Computed values

Task: estimate the ωB97M-V//r²SCAN+rVV10 result for the reaction Hf(NMe2)4 → Hf(NMe2)3* + NMe2* (dissociative adsorption) on AlN(10-10) surface without adsorbates (0.93 nm² cell) (remark: r2SCAN+rVV10 missed its lab check on barriers; a barrierless path may exist; a higher saddle may lie on the way; a lower path may exist; crowded by its periodic images; the saddle covers only a later part of the step; the saddle covers only part of the step).
Answer: reverse barrier 0.18 eV

Task: estimate the r²SCAN+rVV10 result for O-vacancy defect near the interface of an amorphous Hf0.5Zr0.5O2 film on amorphous SiO2 (0.3 Å into the amorphous Hf0.5Zr0.5O2 from interface 1, total charge 0, reaction: the O vacancy + H2 → 2 H on its cations) (remark: one path at one site in one model; the H2 is bound to the site; not checked against measurements).
Answer: reverse barrier 1.25 eV